{"formula": "PdAl intermetallic", "sg": "R-3, #148", "case": "(52-70) facet", "xc": "r2SCAN+rVV10", "surface energy [J/m2]": 1.81}
{"formula": "lanthanum antimonide La2Sb", "sg": "I4/mmm, #139", "case": "(112) facet", "xc": "r²SCAN", "surface energy [J/m2]": 0.74}
{"formula": "cadmium arsenide CdAs2", "sg": "I4122, #98", "case": "temperature: 300", "xc": "r2SCAN+rVV10", "lattice thermal conductivity along [001] at 300 K obtained by solving the BTE with r2SCAN force constants [W/(m K)]": 5.51}
{"formula": "AgZn2GaS4", "sg": "I-42m", "case": "(110) surface", "xc": "r2SCAN+rVV10", "electron affinity (semilocal DFT) [eV]": 4.17, "ionisation potential from a semi-local functional [eV]": 6.22}
{"formula": "ZnPt7(SO4)8", "sg": "P-1, #2", "xc": "HSE06", "heat of formation [eV/atom]": -1.02}
{"formula": "MnFeGa2 intermetallic", "sg": "Pmmm, #47", "xc": "r²SCAN", "remark": "84% if the elements aren't told apart", "fraction of the Wulff shape covered by the predominant {hkl} family [%]": 44}
{"formula": "calcium silver phosphide CaAgP", "sg": "P63/mmc, #194", "case": "(11-22) facet", "xc": "r²SCAN", "surface energy [J/m2]": 0.92}
{"formula": "hafnium molybdenum carbide HfMoC2", "sg": "R3m, #160", "xc": "r²SCAN", "bulk modulus B [GPa]": 294}
{"formula": "magnesium lead tin phosphide Mg2PbSnP4", "sg": "I-4, #82", "xc": "r²SCAN", "effective static dielectric constant seen by a point charge": 12.5}
{"formula": "Zr4CuAl", "sg": "I422", "case": "(312) surface", "xc": "r²SCAN", "surface energy [J/m2]": 1.84}
{"formula": "InSb3Se6", "sg": "R3m, #160", "xc": "r2SCAN+rVV10", "V/N [A^3/atom]": 26.8}
{"formula": "calcium titanium nitride Ca7TiN6", "sg": "Ibam, #72", "xc": "r²SCAN", "bulk modulus B [GPa]": 91}
{"formula": "erbium bismuth oxide ErBi3O6", "sg": "R-3, #148", "xc": "HSE06", "remark": "4f levels left out", "computed band-gap energy [eV]": 3.48}
{"formula": "hafnium zirconium oxide HfZr3O", "sg": "Pm-3m, #221", "xc": "r2SCAN+rVV10", "shear modulus [GPa]": 75, "Young's modulus [GPa]": 191}
{"formula": "Mn5Al intermetallic", "sg": "P2/m, #10", "case": "(10-2) facet", "xc": "r²SCAN", "vacuum work function [eV]": 4.19}
{"formula": "yttrium hafnium nitride YHf3N4", "sg": "P63/mmc, #194", "case": "(10-10) facet", "xc": "r²SCAN", "vacuum work function [eV]": 2.96}